DFT results

GGA-PBEsol run on HfCo₂ZnGe₂ [P3̄m1] finished: energy of formation = -0.38 eV per atom
PET-OMat-S (machine-learned potential) run on LuNbSi [P4/nmm] finished: energy of formation = -0.63 eV per atom
DFT-LDA run on InAl₃NSb₃ [R3m] finished: energy of formation = -0.11 eV per atom
PET-MAD-S 1.6 (machine-learned potential) run on LaCN2Cl [P21/m] finished: energy of formation = -1.51 eV per atom
rev-vdW-DF2 run on Sc3Au2Zn3 [P-62m] (remark: doubtful: it includes the strain energy of another functional's geometry) finished: energy of formation = -0.55 eV per atom
DFT-LDA run on Hg₃STeSe [P2₁] finished: energy of formation = -0.18 eV per atom
PET-OMAD-S (machine-learned potential) run on ZnAl₂SnBi₄ [I4̄2m] finished: energy of formation = 0.11 eV per atom
r²SCAN run on ZnAl₂SnP₄ [I4̄2m] finished: energy of formation = -0.51 eV per atom
HSE run on Ta₃NbMo₂ [P4/mmm] finished: energy of formation = -0.14 eV per atom
PET-OMat-S (machine-learned potential) run on Sc₄Al₃Ga [Cm] finished: energy of formation = -0.45 eV per atom
rSCAN run on InGaPAs [P3m1] (remark: doubtful: it includes the strain energy of another functional's geometry) finished: energy of formation = -0.38 eV per atom
HSE run on ZnRh₂Pt [I4/mmm] (remark: doubtful: it includes the strain energy of another functional's geometry) finished: energy of formation = -0.29 eV per atom
r²SCAN run on BaAg₃Pb [I4mm] finished: energy of formation = -0.23 eV per atom
GGA-PBEsol run on Ca₃YAl₈ [P3m1] finished: energy of formation = -0.37 eV per atom
HSE run on Au2GeSb [R3m] finished: energy of formation = 0.11 eV per atom
r²SCAN run on Ga₅AlSb₆ [R3] finished: energy of formation = -0.23 eV per atom